First-principles data

Pt2Ga3 (P63/mmc); DFT-PBEsol; magnetic moment per atom 0.00 Bohr magnetons per atom
Cs3K3Pd2PtC6 (Cm), temperature: 300; DFT-r2SCAN; c-axis lattice thermal conductivity at 300 K from the Boltzmann transport equation with r2SCAN 4.86 W m-1 K-1